Simulation summary

Within PBEsol, LuBaO$_{2}$I (Cmcm, no. 63) (remark: doubtful) is found to have a ⟨d$_{NN}$⟩ (Lu site, 4-fold coordination) of 2.130 angstrom.
AlGa$_{2}$LuO$_{6}$ (Cm, no. 8) was studied in PBE, where its ⟨d$_{NN}$⟩ (Lu site, 4-fold coordination) equals 2.187 angstrom.